First-principles data

Hf9N10 (P2/m)
functional: r2SCAN meta-GGA
formation energy from the elements: -1.88 eV/atom